At the r²SCAN ΔSCF on HSE06 geometries level, a Si atom (bonded to 4 O at 1.53 to 1.69 Å; 1.5 Å from the defect's centre; 8.0 Å into the amorphous SiO2 from the interface) at an O dangling bond (backed by one Si) (charge -1; 7.5 Å into the amorphous SiO2 from the interface) in a stack of SiO2 film on the Si(001) substrate in model 4 (remark: atoms' shifts narrowly missed their lab check; one small model of the interface; the frozen core made Si's shifts 12% too large in test molecules; includes this model's interface dipole) shows a Si 2p core-level shift relative to the mean binding energy inside defect-free Si of 1.06 eV. According to HSE06 ΔSCF on r²SCAN geometries, Ga on Si's site next to Se on Si's site in diamond cubic Si [Fd-3m] (charge +1, atom: Si with 3 Si at 2.35 to 2.36 Å and 1 Se at 2.46 Å, 2.5 Å from the defect) (remark: such values missed their lab check; one k-point can split like atoms by about 0.3 eV; the frozen core may make Si's shifts 10 to 20% too large) has a ΔBE(Si 2p) vs. defect-free bulk of 1.23 eV.